TiBr2I2 (Cmmm), +5.4% shear strain between [001] and [100] by r2SCAN+D3(BJ) (remark: doubtful) → electron effective mass 0.59 electron masses
monoclinic AlGaS2Se (No. 8) by HSE06 hybrid DFT → electron effective mass 0.27 electron masses
tetragonal Ge2HfO8Zr (No. 111) by TASK → electron effective mass 0.34 electron masses
triclinic C8H21NO4Te (No. 2) by rVV10 (remark: doubtful) → electron effective mass 2.35 electron masses
cubic LiRhTlV (No. 216), using the LiTaRhTl cell parameters by sX-LDA → electron effective mass 3.14 electron masses
RbKP6 (P4/nbm) by DFT (PBEsol) (remark: doubtful) → electron effective mass 0.66 electron masses
monoclinic Bi2IInS4 (No. 12), (001) plane strained biaxially by -3% by DFT (PBEsol) → electron effective mass 0.37 electron masses
1:2 ordered perovskite Ba3Nb2NiO9, under uniaxial strain of -0.75% in the [11-20] direction by DFT (PBEsol) (remark: doubtful) → electron effective mass 1.01 electron masses
Ga5NPAs3 (Imm2) by mBJ → electron effective mass 0.13 electron masses
rhombohedral Al4As4B3P3 (No. 160), under uniaxial strain of +0.75% in the [0001] direction by r2SCAN meta-GGA → electron effective mass 0.32 electron masses
orthorhombic tridymite (O2Si) (No. 20) by N12 → electron effective mass 0.62 electron masses; vs experimental value: O2Si (amorphous): electron mass 0.5 m_e (film, tunnelling effective mass, thermally grown thin oxide, Fowler-Nordheim tunnelling)
monoclinic C3H9ClPb (No. 11) by rVV10 → electron effective mass 0.70 electron masses
C12H8AgN5O3 (C2), at 4.5 GPa by r2SCAN+rVV10 → electron effective mass 1.69 electron masses
monoclinic Ba2MnO8P2 (No. 12), (001) plane strained biaxially by +0.8% by DFT (PBEsol) → electron effective mass 1.85 electron masses
orthorhombic LaN2OTa (No. 69), (001) plane strained biaxially by +1.5% by DFT (PBEsol) → electron effective mass 0.34 electron masses
HfZr3Se12 (Cm), +3% uniaxial strain along [010], other dimensions held by r2SCAN+D3(BJ) → electron effective mass 0.43 electron masses